Computed values

According to DFT-r2SCAN, rhombohedral CrAu4Zn3 (space group R-3m) has a largest sphere-integrated spin magnetisation of 3.72 μB.
According to DFT-r2SCAN, VGaAsO (space group P4/nmm) has a largest sphere-integrated spin magnetisation of 1.82 μB.